Simulation summary

PBEsol ΔSCF on r2SCAN geometries predicts that the Lu–Si complex (Lu_Hf–Si_Hf) in m-hafnium(IV) oxide (charge -1, atom: O with 1 Si at 1.63 Å, 1 Hf at 2.04 Å and 1 Lu at 2.25 Å, 1.6 Å from the defect) (remark: such values missed their lab check) has an O 1s core-level shift relative to the same site in the perfect crystal of 0.60 eV and an O 1s XPS chemical shift vs. the mean of all oxygen sites in the defect-free crystal of 0.37 eV.